Computed values

Compound; Symmetry; Theory; Remark; E_mix (ref. HfZrS₃ and HfZrO₃, both C2/m) [meV/atom]
Zr₂Hf₂SO₅; P1; r²SCAN; doubtful: the cell and its end members may not have kept one structure; 16.35